Ca2AuIn [Fm-3m, cubic] | r2SCAN, from the optical spectrum | plasma energy of the free electrons: 6.51 eV
ordered inverse spinel Mg2TiO4 | hybrid DFT (HSE06) | computed least direct gap: 5.24 eV